Computed values

## Ni₃Cu₂Ga₂ in C2/m
r2SCAN meta-GGA results
formation energy: -0.20 eV per atom

## LaCr(PO₄)₂ in P3̄
r2SCAN+U results
formation energy: -2.91 eV per atom

## KBaRhF₆ in F4̄3m
r2SCAN meta-GGA results
formation energy: -2.95 eV per atom

## TiNiRuZn in Pmmm
r2SCAN meta-GGA results
formation energy: -0.47 eV per atom

## VPt₇Ge₂ in I4/mmm
r2SCAN meta-GGA results
formation energy: -0.47 eV per atom

## Zr₂VAuN in P4/mmm
r2SCAN meta-GGA results
formation energy: -1.04 eV per atom

## Ba₃Pd₇Al₂ in R3̄m
r2SCAN meta-GGA results
formation energy: -0.72 eV per atom

## K₄MgBr₆ in R3̄c
r2SCAN+rVV10 results
formation energy: -1.92 eV per atom

## KCaCoCl₅ in C2/c
r2SCAN+U+rVV10 results
formation energy: -1.96 eV per atom

## WFe5Al2 in I4/mmm
r2SCAN meta-GGA results
formation energy: -0.03 eV per atom

## Y₃Pd₂Ga₇ in Cmmm
r2SCAN meta-GGA results
formation energy: -0.74 eV per atom

## FrAgCl₃ in Pm3̄m
r2SCAN+rVV10 results
formation energy: -1.38 eV per atom

## MgNbRuGa in F4̄3m
r2SCAN meta-GGA results
formation energy: -0.31 eV per atom

## Fr₂Ba₂(CO₃)₃ in I2₁3
r2SCAN meta-GGA results
formation energy: -2.21 eV per atom

## C₈H₈I₂NO₂Rh in P1̄
r2SCAN+rVV10 results
formation energy: -0.23 eV per atom

## CaLa₆Mg in C2/m
r2SCAN meta-GGA results
formation energy: 0.03 eV per atom

## Sr₂MnS₂F₂ in P4̄m2
r2SCAN meta-GGA results
formation energy: -2.82 eV per atom

## Li₂CeS₃ in C2/m
r2SCAN meta-GGA results
formation energy: -1.77 eV per atom

## Co₄NiAl₅ in P4/mmm
r2SCAN meta-GGA results
formation energy: -0.56 eV per atom

## Fe₅Co₆Si in Immm
r2SCAN meta-GGA results
formation energy: -0.27 eV per atom

## NaV₃O₆ in P1̄
r2SCAN+U results
formation energy: -2.43 eV per atom

## BaMgSn in P6₃/mmc
r2SCAN meta-GGA results
formation energy: -0.63 eV per atom

## Ta₂NiAs in P2₁/m
r2SCAN meta-GGA results
formation energy: -0.46 eV per atom

## VNiIr₂ in R3̄m
r2SCAN meta-GGA results
formation energy: -0.43 eV per atom

## HfRuGa₅ in P4/mmm
r2SCAN meta-GGA results
formation energy: -0.40 eV per atom

## Sr₂Sc₂Ge₂O in I4/mmm
r2SCAN meta-GGA results
formation energy: -1.59 eV per atom

## LaRh₆Ge₃As in P6̄m2
r2SCAN meta-GGA results
formation energy: -0.78 eV per atom

## Sr8Cr3N8 in C2/m
r2SCAN meta-GGA results
formation energy: -0.91 eV per atom

## SrNi2Al5 in Immm
r2SCAN meta-GGA results
formation energy: -0.51 eV per atom

## Rb₃AuBr₆ in Immm
r2SCAN+rVV10 results
formation energy: -1.28 eV per atom

## Pd₆CuAl₅ in Immm
r2SCAN meta-GGA results
formation energy: -0.81 eV per atom

## Zr₃Pd in Pm3̄n
r2SCAN meta-GGA results
formation energy: -0.29 eV per atom